Calculated properties

When the etch step (*O)3Si(OH) + HF(g) + H2O(g) → (*O)2SiF(OH) + *OH + H2O(g) (HF breaking the Si-O back bond, with H2O as the proton's relay) on amorphous SiO2 with a free OH density of 1.4 nm⁻² (four-coordinate Si site, Si-O = 1.62/1.63/1.65/1.66 Å in the initial state, 1.66 Å bond dissociates, 1.45 nm² periodic cell) is calculated with HSE06-D3(BJ)//r2SCAN+rVV10 with a ωB97M-V cluster correction (remark: not checked against measurements; one patch of a glass that a learned potential made; one site of one small amorphous model; the surface is metastable, as it has a lower form), the pre-reaction coadsorption energy of the two molecules (negative values indicate binding) is -1.19 eV. We ran r2SCAN+rVV10 on the etch step (*N)2(*NH)SiCl + HCl(g) + H2O(g) → (*N)(*NH)SiCl2 + *NH + H2O(g) (HCl breaking the Si-N back bond (to *N), with H2O as the proton's relay) on Cl/NH-terminated β-Si3N4(0001) (6.0 Cl/nm², 6.0 NH/nm²) (in-plane cell area of 1.50 nm²) (remark: not checked against measurements) and found that its pre-reaction coadsorption energy of the two molecules (negative values indicate binding) is -0.61 eV and its E(separated products) − E(separated reactants) at the best site found is 0.95 eV.